First-principles data

Si dangling bond with three Si back-bonds in the near-interface region of Si(001) covered by SiO2, model 3, 0.8 Å into the Si from interface 2, total charge 0, reaction: Si• + H2O → Si-OH + H by r2SCAN+rVV10 + transition-state theory with a kT/h prefactor (remark: one path at one site in one model; the bonds that change differ from those named; the released atom ends up bonded, not free; an end point may not be fully relaxed; the path dips below its end; the products have a lower arrangement; not checked against measurements) → log10 kr (s⁻¹, ZPE-corrected, T = 125 °C) 3.7, log10 kr (s⁻¹, ZPE-corrected, T = 400 °C) 7.7